Calculated properties

surface reaction BH3(ads) → BH2(ads) + H(ads) on Cp-covered Mo(110) (2.3 Cp nm⁻²), lateral cell area: 1.75 nm²; optB88-vdW//rev-vdW-DF2 (remark: the same calculation in rev-vdW-DF2 missed its lab check on clean surfaces' barriers; the barrier may be too high, as the path starts above the reactants' lowest state; any barrier to entering the layer is left out); ETS − E(gas-phase reactant): -2.48 eV
H abstraction from CH3OH* to give CH3O* and H* on Ru(10-15) bearing 1.8 PhEt per nm², 1.69 nm² cell, PhEt: ethylbenzene; optB88-vdW//rev-vdW-DF2 (remark: the same calculation in rev-vdW-DF2 missed its lab check on clean surfaces' barriers; any barrier to entering the layer is left out); ETS − E(gas-phase reactant): -0.32 eV
the reaction Rh(C2H4)2(Cp)* → Rh(C2H4)2* + (Cp)* on Rh(211) precovered with 7.3 CO per nm², 1.78 nm² cell; r2SCAN+rVV10//rev-vdW-DF2 (remark: the same calculation in rev-vdW-DF2 missed its lab check on clean surfaces' barriers; only an estimate, as no saddle converged; the slab's lower magnetic state isn't used; the top lies below the separated reactants or products); ETS − E(gas-phase reactant): -2.28 eV